## the reaction cyclo[CH2CH2CH2CH2CH2]* → cyclo[CH2CH2CH2CH2CH]* + H* on Al/Cu-terminated θ-CuAl2(101)
harmonic transition-state theory on rev-vdW-DF2 results
remark: this method missed its lab check on barriers
log10 k_fwd (s⁻¹) at 200 °C: -2.5
log10 k_fwd (s⁻¹) at 300 °C: 0.0
log10 k_fwd (s⁻¹) at 400 °C: 1.8
log10 of the site-normalized backward rate constant in s⁻¹ at unit coverages, 300 °C: 1.7
log10 of the fraction of gas-phase collisions with the surface that lead to reaction at 300 °C: -12.5

## Si0.5Ge0.5(100)-(2×1), with one Cl on each dimer atom, O atom (bonded to Si and Ge of the surface) of reacted O3 (split into 2 × O (on Si) and O (on Ge and Si)), coverage 0.82 per nm²
PBEsol ΔSCF on r2SCAN+rVV10 geometries results
remark: one random arrangement of the alloy; other products may be lower
binding energy E_b of the oxygen 1s level with respect to the vacuum level of the surface without adsorbates (calibrated to one measured line): 536.59 eV